DFT results

Q: What does DFT (r2SCAN) give for Sn at the Σ5 (310)[001] symmetric tilt boundary in body-centred cubic Mo (substitutional at Mo site, 3.19 solute atoms/nm²)?
A: The shortest Sn-Mo distance is 2.74 Å, the Bader charge of the Sn solute is -0.22 e and the expansion normal to the boundary, relative to the clean one is 0.15 Å.